With r2SCAN+D3(BJ), we obtain for the (11-20) surface of LaAlWO6 [P312] (10.1 Å film) a calculated smallest direct gap of 3.216 eV.
With GGA-PBEsol, we obtain for K4H4SeS3 [P1] a density of 1.468 g/cm³, a mean distance to the nearest neighbour of 1.975 Å, a lattice constant a of 6.613 Å, a lattice constant b of 6.739 Å, a lattice constant c of 9.663 Å and a mean distance from Se to its nearest neighbour of 1.486 Å.
With HSE, we obtain for a neutral Pt vacancy in CaPtGa [P-6m2] (36-atom cell, from the pure elements) (remark: doubtful: it includes the strain energy of another functional's geometry) a defect formation energy of 2.29 eV.
With DFT-LDA, we obtain for a (11-20)-oriented ordered CdS0.5Se0.5 surface [P3m1] (t_film = 8.4 Å) an ionization energy of 6.08 eV.